First-principles data

Within r²SCAN+rVV10 with HSE06 band edges, R-3m RbTmS2(10-14) on F-43m AlSb(110) (remark: 4f levels left out) is found to have a valence offset (film less substrate) of -1.61 eV and a conduction offset (film less substrate) of 0.0152 eV.

Fm-3m CaSe(100) on Pnnm RuSb2(110), fit 2 was studied in r²SCAN+rVV10 with HSE06 band edges, where its valence offset (film less substrate) equals -0.704 eV and its conduction offset (film less substrate) equals 1.62 eV.

Within r²SCAN+rVV10 with HSE06 band edges, the Ar(111)/Ta2O5(100) heterojunction is found to have a valence offset (film less substrate) of -2.13 eV and a conduction offset (film less substrate) of 3.60 eV.

Within r²SCAN+rVV10 with HSE06 band edges, the CdCl2(0001)/orthorhombic BaTiO3(100) heterojunction is found to have a valence offset (film less substrate) of -1.62 eV and a conduction offset (film less substrate) of -0.277 eV.

Within r²SCAN+rVV10 with HSE06 band edges, the SrSe(100)/HfS2(0001) heterojunction is found to have a valence offset (film less substrate) of 1.43 eV and a conduction offset (film less substrate) of 2.52 eV.

Within r²SCAN+rVV10 with HSE06 band edges, the Y2Ge2O7(100)/LaSb5O12(10-11) heterojunction is found to have a valence offset (film less substrate) of -1.05 eV and a conduction offset (film less substrate) of 0.0793 eV.

Within r²SCAN+rVV10 with HSE06 band edges, the BeSe(110)/hexagonal GaN(11-20) heterojunction is found to have a valence offset (film less substrate) of 1.25 eV and a conduction offset (film less substrate) of 1.39 eV.

the ZnF2(100)/Si(100) heterojunction, coincidence cell 2 was studied in r²SCAN+rVV10 with HSE06 band edges, where its valence offset (film less substrate) equals -4.88 eV and its conduction offset (film less substrate) equals 0.157 eV.